First-principles data

Q: What does PBE give for the calcium strontium titanium oxide CaSrTi2O6 (No. 123)?
A: The calculated smallest direct gap is 2.118 eV.

Q: What does HSE06@PBE give for the rubidium arsenide RbAs (No. 19) (at a pressure of 3 GPa)?
A: The calculated smallest direct gap is 1.419 eV.